DFT results

When CdI2-type nickel dioxide (+1.6% strain along the [1-100] axis, no transverse cell relaxation) is calculated with vdW-DF2 (remark: doubtful: it relaxed to a cell whose proportions differ from the given one's by over 8%), the strain energy per atom is 2.315 meV atom⁻¹ and the tension-positive uniaxial stress is 4.688 GPa.
We ran rigid-ion Morse (force field) on n = 3 Ruddlesden–Popper Ti3Sr4O10 (-1.6% (110) biaxial strain) and found that its strain energy per atom is 6.559 meV atom⁻¹ and its mean in-plane stress σ∥ (positive = tensile) is -5.263 GPa.
When B4P2AsSb in P-4m2 (-3% uniaxial strain along [001]) is calculated with TM, the strain energy per atom is 9.390 meV atom⁻¹ and the tension-positive uniaxial stress is -7.283 GPa.
When Sc2RbCl7 in No. 65 (+1.5% (001) biaxial strain) is calculated with LDA, the strain energy per atom is 3.888 meV atom⁻¹ and the mean in-plane stress σ∥ (positive = tensile) is 1.642 GPa.
When PbSrTeO6 in No. 149 (+3% [0001]/[11-20] shear strain) is calculated with MACE-MPA-0+D3(BJ) (machine-learned potential), the strain energy per atom is 1.412 meV atom⁻¹ and the shear stress is 0.944 GPa.
We ran PBEsol on TeO2 (tellurium dioxide) in No. 5 (-3% (100) biaxial strain) (remark: doubtful: it relaxed to a cell whose proportions differ from the given one's by over 8%) and found that its strain energy per atom is 6.297 meV atom⁻¹ and its mean in-plane stress σ∥ (positive = tensile) is -2.266 GPa.
When corundum-type V2O3 in R-3c (-2.4% biaxial strain in the (10-10) plane) is calculated with PET-OMat-S (machine-learned potential), the strain energy per atom is 10.72 meV atom⁻¹ and the mean in-plane stress σ∥ (positive = tensile) is -6.776 GPa.
When SnSi5 in No. 119 (uniaxially strained by +1.2% along [110]) is calculated with GFN1-xTB (tight binding), the strain energy per atom is 0.777 meV atom⁻¹ and the tension-positive uniaxial stress is 0.899 GPa.
When InGaSTe in Pm (-2% biaxial strain in the (001) plane) is calculated with LDA, the strain energy per atom is 3.377 meV atom⁻¹ and the mean in-plane stress σ∥ (positive = tensile) is -1.115 GPa.
We ran LDA on galena (PbS) in Fm-3m (-1.5% uniaxial strain along [110]) and found that its strain energy per atom is 1.209 meV atom⁻¹ and its tension-positive uniaxial stress is -0.997 GPa.
When AlGa2P2As in No. 119 (-2.25% biaxial strain in (001), no Poisson relaxation) is calculated with r2SCAN+D3(BJ), the strain energy per atom is 14.08 meV atom⁻¹ and the mean in-plane stress σ∥ (positive = tensile) is -4.989 GPa.
We ran GFN1-xTB (tight binding) on Ga4In3P6As in No. 160 (+3% biaxial strain in (0001), no Poisson relaxation) and found that its strain energy per atom is 19.82 meV atom⁻¹ and its mean in-plane stress σ∥ (positive = tensile) is 4.133 GPa.
We ran PET-OMAD-S+D3(BJ) (machine-learned potential) on Al3P2Sb in No. 156 (uniaxially strained by -2.4% along [11-20]) and found that its strain energy per atom is 3.358 meV atom⁻¹ and its tension-positive uniaxial stress is -1.962 GPa.
We ran r2SCAN on In2Sc2YN5 in No. 166 (-2.25% biaxial strain in (0001), no Poisson relaxation) and found that its strain energy per atom is 21.07 meV atom⁻¹ and its mean in-plane stress σ∥ (positive = tensile) is -12.10 GPa.
We ran SevenNet-0 (machine-learned potential) on Hg2Cd3SeTe4 in No. 160 (-1.6% (10-10) biaxial strain) and found that its strain energy per atom is 2.573 meV atom⁻¹ and its mean in-plane stress σ∥ (positive = tensile) is -0.721 GPa.
We ran r2SCAN on GeSe2O6 in No. 14 (-1% (100) biaxial strain) and found that its strain energy per atom is 0.712 meV atom⁻¹ and its mean in-plane stress σ∥ (positive = tensile) is -0.817 GPa.
When 1T-germanium diiodide (+1.5% (0001) biaxial strain) is calculated with rVV10, the strain energy per atom is 2.173 meV atom⁻¹ and the mean in-plane stress σ∥ (positive = tensile) is 0.624 GPa.
We ran MACE-MPA-0 (machine-learned potential) on ZnMgO2 in No. 166 (uniaxially strained by +0.8% along [0001]) and found that its strain energy per atom is 0.513 meV atom⁻¹ and its tension-positive uniaxial stress is 2.076 GPa.
We ran PET-OMAD-S (machine-learned potential) on alpha-SnS in Pnma (-2% biaxial strain in the (100) plane) (remark: doubtful: it relaxed to a cell whose proportions differ from the given one's by over 8%) and found that its strain energy per atom is 5.257 meV atom⁻¹ and its mean in-plane stress σ∥ (positive = tensile) is -1.891 GPa.
We ran r2SCAN on PtRuTiHfSb2 in No. 9 (uniaxially strained by +1.6% along [010]) and found that its strain energy per atom is 2.817 meV atom⁻¹ and its tension-positive uniaxial stress is 2.810 GPa.
When TaNiGa in F-43m (+2% biaxial strain in the (001) plane, other dimensions held) is calculated with PBEsol, the strain energy per atom is 15.39 meV atom⁻¹ and the mean in-plane stress σ∥ (positive = tensile) is 7.703 GPa.
We ran r2SCAN+D3(BJ) on delta-SnAu in No. 194 (+2.4% biaxial strain in (0001), no Poisson relaxation) (remark: doubtful) and found that its strain energy per atom is 15.86 meV atom⁻¹.
When MoSi2-type AlAu2 (+3% (110) biaxial strain) is calculated with PBEsol (remark: doubtful), the strain energy per atom is 13.87 meV atom⁻¹.
We ran PBEsol on ilmenite-type zinc metatitanate (uniaxially strained by +1.5% along [0001]) and found that its strain energy per atom is 1.479 meV atom⁻¹ and its tension-positive uniaxial stress is 3.096 GPa.
We ran EAM (force field) on Au3Cu5 in Cmmm (+1.2% biaxial strain in the (001) plane) and found that its strain energy per atom is 1.686 meV atom⁻¹ and its mean in-plane stress σ∥ (positive = tensile) is 1.619 GPa.
We ran PET-MAD-S 1.6 (machine-learned potential) on ZnRu2V in No. 123 (uniaxially strained by -1% along [110]) and found that its strain energy per atom is 1.137 meV atom⁻¹ and its tension-positive uniaxial stress is -2.611 GPa.
When MgCs2I2Cl2 in No. 139 (uniaxially strained by -0.75% along [100]) is calculated with SCAN+rVV10, the strain energy per atom is 0.179 meV atom⁻¹ and the tension-positive uniaxial stress is -0.176 GPa.
When SnBe2GeP4 in No. 82 (-1.5% (001) biaxial strain) is calculated with PBEsol, the strain energy per atom is 4.062 meV atom⁻¹ and the mean in-plane stress σ∥ (positive = tensile) is -2.409 GPa.
We ran PET-OMat-S+D3(BJ) (machine-learned potential) on rutile germanium dioxide in No. 136 (+4.5% [001]/[110] shear strain) and found that its strain energy per atom is 8.448 meV atom⁻¹ and its shear stress is 6.216 GPa.
When SiC (silicon carbide) in No. 187 (uniaxially strained by -1% along [11-20]) is calculated with LDA, the strain energy per atom is 2.020 meV atom⁻¹ and the tension-positive uniaxial stress is -4.896 GPa.
When hexagonal-diamond germanium in No. 194 (-1.2% (11-20) biaxial strain) is calculated with PBEsol, the strain energy per atom is 3.299 meV atom⁻¹ and the mean in-plane stress σ∥ (positive = tensile) is -1.933 GPa.
We ran SevenNet-l3i5 (machine-learned potential) on NiLaCa2Sr in No. 123 (-2.25% biaxial strain in (100), no Poisson relaxation) and found that its strain energy per atom is 9.642 meV atom⁻¹ and its mean in-plane stress σ∥ (positive = tensile) is -2.004 GPa.